Rh_i in amorphous Na<sub>2</sub>Si<sub>2</sub>O<sub>5</sub>, E<sub>F</sub> at midgap
functional: DD-PBE0 on r2SCAN geometries
remark: not checked against measurements; a learned potential made the glass
charge state with the lowest formation energy: 2 e

dissociation of adsorbed HCOOH into CHOH* and O* on Ru(0001) bearing 1.3 hexafluoroacetylacetonate per nm², 1.59 nm² cell, hfac: hexafluoroacetylacetonate
functional: optB88-vdW//rev-vdW-DF2
remark: the same calculation in rev-vdW-DF2 missed its lab check on clean surfaces' barriers; any barrier to entering the layer is left out
saddle-point energy with respect to the gaseous reactant: -0.26 eV

Hf<sub>0.5</sub>Zr<sub>0.5</sub>O<sub>2</sub> (Pca2₁) doped with Ce at 12.5% of the cation sublattice, ε<sub>xx</sub> = ε<sub>yy</sub> = -2% referred to the polar phase's (001) plane, this phase's own lowest-energy orientation, one SQS realization, Hf<sub>14</sub>Zr<sub>14</sub>Ce<sub>4</sub>O<sub>64</sub>
functional: HSE06 on r2SCAN+rVV10 geometries
remark: not checked against measurements
relative energy with respect to the ferroelectric Pca2_1 film: -26.0 meV per formula unit

Ag in Fm-3m, Ga on Ag's site at the coherent twin boundary on (111), relative to its site in the bulk
functional: PBEsol on rescaled r2SCAN geometries (VASP)
remark: not checked against measurements
E<sub>site</sub> at d = 0.0 Å from the fault center (hexagonal layer): -0.026 eV
site energy at 2.4 Å from the fault center (cubic stacking): -0.008 eV

AlSb (F-43m) with Ge on 3.12% of the Al sites (5.4×10²⁰ cm⁻³), periodic array of neutral dopants, at the undoped r2SCAN+rVV10 lattice, no spin-orbit coupling
functional: TASK on r2SCAN geometries
remark: not checked against measurements
theoretical change in the gap between the host-like VBM and CBM on doping: 0.011 eV

gas-phase protolysis Rh(MeCp)(chd) + HI → Rh(chd)I + MeCpH, MeCpH: 1-methylcyclopentadiene, chd: 1,3-cyclohexadiene
functional: ωB97X-D3(BJ)
Rh–I internuclear separation for the new bond in the first-listed product: 2.54 Å
MBO of the newly formed Rh–I bond in product 1: 0.95
Hirshfeld partial charge on the Rh atom of the first product: 0.26 e
length of the new hydrogen–carbon bond in the second reaction product: 1.11 Å
Mayer bond order between the newly bonded H and C atoms in the second product: 0.92

the reaction SiHN(C(CH3)(NCH3))(CH3)* → Me-amd* + SiH* on Co(0001), Me-amd: N,N'-dimethylacetamidinate
functional: optB88-vdW//rev-vdW-DF2
remark: not checked against measurements
ΔE<sub>r</sub> (each adsorbed species calculated separately): -0.02 eV

amorphous form of Ga<sub>2</sub>O<sub>3</sub>, O atom (bonded to 3 Ga; 3.19 Å from the defect) at an O vacancy (charge 0; the missing O was bonded to 3 Ga; nearest metals Ga at 2.1 Å, Ga at 2.1 Å, Ga at 2.3 Å, Ga at 3.0 Å and Ga at 3.2 Å)
functional: DFT-r2SCAN
remark: not checked against measurements; a learned potential made the glass; with the core hole its sign may differ
initial-state O 1s binding energy relative to the average for oxygen in the defect-free film: 0.61 eV
initial-state O 1s core-level binding energy shift relative to the same atom in the defect-free structure: 0.12 eV

clean buckled-dimer Ge(100)-p(2×2), reaction SiH2(NEt2)2 → SiH2(NEt2)* + NEt2* (dissociative adsorption), slab model with a 1.28 nm² lateral cell
functional: r2SCAN+rVV10
remark: not checked against measurements
adsorption energy before reaction (negative if bound): -1.41 eV
reaction energy ΔE, separated reactants → product: -1.31 eV
energy change from the separated reactants to the product, at the best site located: -1.54 eV

gas-phase dissociation Sc(vinyl)3 → Sc(vinyl)2 + C2H3
functional: CCSD(T)//ωB97X-D3(BJ)
remark: not checked against measurements
0 K bond dissociation energy: 3.80 eV

cleavage of the Si–Ge bond by aqueous OH⁻ in the SiH<sub>2</sub>(GeH<sub>3</sub>)-GeH<sub>3</sub> cluster model of SiGe, microsolvated by 6 extra waters, 1 mol/L etchant, associative route
functional: ωB97M-V/SMD//B3LYP-D4
remark: this method missed its lab check; the change with temperature is unreliable; ωB97M-V's barriers for Ge and SiGe are far above those from measured etch rates
Δ‡G at 80 °C (greatest increase from the reactants or any preceding local minimum): 64.1 kJ mol⁻¹
log₁₀(k<sub>TST</sub>/s⁻¹) per bond (80 °C, [etchant] = 1 M): 3.4

bare anatase TiO2(101), surface Ti atom (bonded to 5 O, and to Cl of the adsorbate; 0.7 Å below the adsorbate-free surface's top heavy atom; one of 2 alike) beside intact adsorbed TaCl5, coverage 0.86 per nm²
functional: r2SCAN ΔSCF on r2SCAN+rVV10 geometries
remark: its lab check passed, but had no case like this; its calibration, in a metal, may not carry over; less sure, as electrons probably drifted into a level that the hole pulls down; less sure for a transition metal in a compound
E<sub>B</sub>(Ti 2p3/2) (adsorbate-free surface E<sub>vac</sub> = 0, calibrated to one experimental line): 463.30 eV

In-Ga-Zn oxide (amorphous, 2:1:2 metal atomic ratio), Zn atom (bonded to 4 O; 3.93 Å from the defect) at an O vacancy holding one H (charge -1; as H on metal; the missing O was bonded to 2 In and 2 Zn; nearest metals In at 2.0 Å, Zn at 2.0 Å, In at 2.1 Å, Zn at 2.3 Å and Ga at 3.4 Å)
functional: HSE06 on r2SCAN geometries
remark: such values missed their lab check; a learned potential made the glass; it may ionize in a larger cell; metals trap two of the electrons, and in HSE06 such forms are almost never as stable as charge +1
C_Q(⁶⁷Zn): -16.9 MHz

breakdown of CHNC already adsorbed on Co/Si-terminated CoSi<sub>2</sub>(110) into CH* and CN*
functional: optB88-vdW//rev-vdW-DF2
remark: not checked against measurements
ΔE<sub>r</sub> (each adsorbed species calculated separately): -0.17 eV

C<sub>2</sub>SiTi<sub>3</sub> in No. 194, vacancy-mediated vanadium diffusion, substituting for Si, as a complex with a vacant Si site
functional: optB86b-vdW on r2SCAN geometries
remark: not checked against measurements; activation energies built on it missed their lab check
migration barrier within the (001) plane: 0.89 eV
peak energy of the highest impurity–vacancy exchange step, measured from the most strongly bound impurity–vacancy pair: 0.89 eV

the reaction SiH2I2* → SiH2I* + I* on Si-terminated Mo3Si(110) precovered with 17.0 O per nm², 1.35 nm² cell
functional: r2SCAN+rVV10//rev-vdW-DF2
remark: the same calculation in rev-vdW-DF2 missed its lab check on clean surfaces' barriers; the layer has a lower arrangement that the search missed; the surface itself rearranges; counts from the reactant's rearranged layer; the top may be too high, as its layer is in a higher form than the reactant's; the search may have missed a lower arrangement of the layer; may include a further rebuilding of the surface; only an estimate, as no saddle converged; it binds differently on the clean surface
difference in gas-referenced transition-state energy between the covered and clean surfaces (covered − clean): 1.46 eV

shorted metal-ferroelectric-metal structure of Pca2_1 ZrO<sub>2</sub>(001) with Mo(110) as top and bottom electrodes, 8 cation planes thick, bcc Mo strained to fit the film, abrupt single-domain model, polarization counted from cubic fluorite, with 1/2 O removed for each outermost cation at its top interface, polarized toward the top interface, planes counted from the interface that the polarization points away from
functional: r2SCAN+rVV10
remark: not checked against measurements
local density of states at the Fermi energy in cation plane 1: 0.10 per eV per cation
local density of states at the Fermi energy in cation plane 2: 0.0065 per eV per cation
local density of states at the Fermi energy in cation plane 3: 0.00035 per eV per cation
local density of states at the Fermi energy in cation plane 4: 4.6e-05 per eV per cation
local density of states at the Fermi energy in cation plane 5: 0.00013 per eV per cation
local density of states at the Fermi energy in cation plane 6: 0.0020 per eV per cation

amorphous Ga-Zn mixed oxide with a molar Ga-to-Zn ratio of 1:1, Ga atom (bonded to 4 O; 3.94 Å from the defect) at an O vacancy holding one H (charge -1; as H on metal; the missing O was bonded to 1 Ga and 2 Zn; nearest metals Zn at 1.5 Å, Zn at 2.1 Å, Ga at 2.7 Å, Ga at 2.9 Å and Ga at 3.4 Å)
functional: HSE06 on r2SCAN geometries
remark: such values missed their lab check; a learned potential made the glass; metals trap two of the electrons
⁷¹Ga quadrupolar coupling constant C_Q: 15.7 MHz

the reaction SiH2I2* → SiH2I* + I* on Ni/Si-terminated NiSi(111) precovered with 1.9 Me-amd per nm², 1.54 nm² cell, Me-amd: N,N'-dimethylacetamidinate
functional: RPBE//rev-vdW-DF2
remark: the layer rearranges into a higher form than its reference, and a lower one may exist; the saddle has no imaginary mode on a rigid slab; the search may have missed a lower arrangement of the layer; the barrier may be too low, as DFT didn't follow the whole path
E<sub>a</sub>,rev (from separately adsorbed products): 1.22 eV

cubic In<sub>2</sub>O<sub>3</sub>, H–Mo complex (H<sub>i</sub>–Mo<sub>In</sub>), at the In site with 6 O neighbors (average distance 2.19 Å), spin moment 1 μB in the +3 charge state and 2 μB in the +2 charge state
functional: HISS + one-dimensional multiphonon theory with HSE06 coupling
remark: the pair isn't bound at some charges; such values missed their lab check badly, and real capture can be far faster
direct multiphonon-emission cross section for conduction-band electron capture at room temperature, q = +3: 1.1e-13 cm²

monoclinic O<sub>2</sub>Zr in No. 14, Ca on the Zr site (Ca<sub>Zr</sub>), charge -1, spin 1/2, about C1 symmetry, nucleus: Zr with 7 O at 2.05 to 2.24 Å, 2.22 Å from the atom with the most spin
functional: DD-PBE0 on HSE06 geometries
remark: this charge is never the stable one; the isotropic part is numerically unsure by about 3 MHz; the isotropic part lacks core polarization
⁹¹Zr isotropic hyperfine coupling constant: 9.10 MHz

adsorbed CH<sub>3</sub>CHCH<sub>2</sub> → adsorbed CH<sub>3</sub>CHCH + adsorbed H on θ-CuAl<sub>2</sub>(101) with Al/Cu termination
functional: harmonic transition-state theory on r2SCAN+rVV10//rev-vdW-DF2
remark: the same calculation in rev-vdW-DF2 missed its lab check on barriers
200 °C forward rate constant, log10(k/s⁻¹): 4.9
300 °C forward rate constant, log10(k/s⁻¹): 6.4
400 °C forward rate constant, log10(k/s⁻¹): 7.4
base-10 logarithm of the per-site reverse rate constant in s⁻¹ at 300 °C and unit coverages: 1.1
reactive sticking coefficient at 300 °C (log10): -6.9

bare Ni(111), ordered monolayer of the carboxylic acid C13H23F3O2 (R-COOH → RCOO* + ½ H2, R = 12,12,12-trifluorododecyl)
functional: optB88-vdW on rev-vdW-DF2 geometries
remark: this kind of calculation missed its lab check
SAM packing density with the lowest energy per adsorbate (3.21 vs 3.85 vs 4.81): 4.81 molecules/nm²

In-Ga-Zn oxide (amorphous, 1:3:2 metal atomic ratio), O atom (bonded to 1 In and 2 Ga; 2.98 Å from the defect) at an O vacancy with one H 3.9 Å away (charge -1; as H on metal; the missing O was bonded to 1 Ga and 3 Zn; the metals nearest to the vacant site are Ga at 1.6 Å, Zn at 1.6 Å, Ga at 2.0 Å, Ga at 3.2 Å and Ga at 3.3 Å)
functional: DFT-r2SCAN
remark: not checked against measurements; a learned potential made the glass; it may ionize in a larger cell; metals trap two of the electrons, and in HSE06 such forms are almost never as stable as charge +1; without the cell's charged background, about 0.2 eV higher per unit of positive charge; with the core hole its sign may differ
initial-state O 1s binding energy relative to the average for oxygen in the defect-free film: 0.12 eV
initial-state O 1s core-level binding energy shift relative to the same atom in the defect-free structure: 0.11 eV

CW in No. 187, bound Cl–vacancy pair, with the vacancy on the C site,, Cl coordinated by 6 W and 8 C, vacancy formation energy included, Cl from HCl releasing H<sub>2</sub>, removed C referenced to elemental C
functional: r2SCAN+rVV10 on rescaled r2SCAN geometries
remark: not checked against measurements
solution energy E<sub>sol</sub> excluding zero-point energy: 4.04 eV
heat of solution with the ZPE correction calculated in r2SCAN: 4.07 eV

Al2O3 on GaN(0001), O atom (bonded to 1 H at 1.00 Å, 1 Al at 1.84 Å and 1 Ga at 1.93 Å; bonded to the added H; 0.8 Å into the amorphous Al2O3 from the interface at the Ga face (0001) of GaN) at an O vacancy with added 2 H (charge +4; 1.7 Å into the amorphous Al2O3 from the interface at the Ga face (0001) of GaN) in a stack
functional: PBEsol ΔSCF on HSE06 geometries
remark: atoms' shifts narrowly missed their lab check; one small model of the interface; the glass has partly ordered; includes a wider rearrangement of the stack; the passivant doesn't stay bonded at the defect
O 1s binding energy shift with respect to the same atom without the defect: 2.98 eV
initial-state contribution to the O 1s core-level shift relative to the same atom without the defect: 2.76 eV
ΔE<sub>B</sub>^final(O 1s), screening term only, vs. the same atom without the defect: 0.22 eV

IrF<sub>6</sub> adsorbate on the IrAl(110) slab with mixed Al–Ir termination and a pre-existing adlayer of 6.8 CH<sub>3</sub> units per nm², slab area 1.02 × 10⁻¹⁴ cm² per cell
functional: optB88-vdW//rev-vdW-DF2
remark: the same calculation in rev-vdW-DF2 missed its lab check on clean surfaces; an adsorbed state may be short-lived; the surface itself rearranges; it may split as it lands
change in adsorbate binding energy from the clean surface (positive = weakened, negative = strengthened): 0.57 eV

cyclo[C(CH<sub>3</sub>)CH<sub>2</sub>CH<sub>2</sub>CH<sub>2</sub>CH<sub>2</sub>]* + * → cyclo[C(CH<sub>3</sub>)CH<sub>2</sub>CH<sub>2</sub>CH<sub>2</sub>CH]* + H* over Rh(100)
functional: rev-vdW-DF2
C-H bond length in the transition state (breaking bond): 1.44 Å
imaginary frequency of the transition state (magnitude, rigid slab): 340 cm^-1
net adsorbate charge at the transition state from Bader analysis: 0.02 e
zero-point energy correction to the forward activation energy: -0.09 eV

ordered Hf<sub>0.5</sub>Zr<sub>0.5</sub>O<sub>2</sub> in No. 7, N–N complex (N<sub>O</sub>–N<sub>O</sub>), polar orthorhombic phase, Hf and Zr in alternate (001) planes, charge -1, spin 1/2, on the O site with 2 Hf and 1 Zr at a mean 2.11 Å and the O site with 2 Hf and 2 Zr at a mean 2.19 Å, about C1 symmetry, nucleus: O with 2 Zr at 2.02 to 2.22 Å and 1 Hf at 2.11 Å, 2.86 Å from the atom with the most spin
functional: DD-PBE0 on HSE06 geometries
remark: this charge is never the stable one; the sign means little, as η is near 1
¹⁷O quadrupolar coupling constant C<sub>Q</sub>: 1.64 MHz

rhombohedral AlLaO<sub>3</sub> in No. 167, vanadium on the Al site, charge-state-specific ground-state geometry
functional: DFT-HSE06
remark: rough, as the host's stress is far from linear; the supercell may bias an open shell's anisotropy; a doubtful electronic state; not checked against measurements
ε(+1/0) − E<sub>VBM</sub> at ΔV/V = -1.5% (hydrostatic): 2.796 eV
ε(+1/0) − E<sub>VBM</sub> at ΔV/V = +1.5% (hydrostatic): 2.684 eV
CTL (+1/0) referenced to the valence band edge, +2% in-plane biaxial strain on (001): 2.508 eV
(+1/0) charge transition level above the VBM at -1% strain under uniaxial stress along [100], most favorable defect orientation: 2.675 eV
(+1/0) charge transition level above the VBM at +1% strain under uniaxial stress along [100], most favorable defect orientation: 2.693 eV

monoclinic HfO<sub>2</sub>, Cu–La complex (Cu<sub>i</sub>–La<sub>Hf</sub>), overall spin moment 0 μB when the defect charge is +2, 1 μB when it is +1, metastable arrangement when it is +1
functional: HISS
remark: this method missed its lab check
trap level E<sub>t</sub> − E<sub>v</sub> (1+/2+): 1.27 eV
trap depth E<sub>c</sub> − E<sub>t</sub> (1+/2+): 5.31 eV

Os in No. 194, diffusion of interstitial C, highest-lying saddle-point configuration for carbon migration in the [001] direction, 3-fold coordinated by osmium
functional: DFT-r2SCAN
partial charge on carbon from Bader analysis: -0.64 e
Bader atomic volume of carbon: 6.8 Å3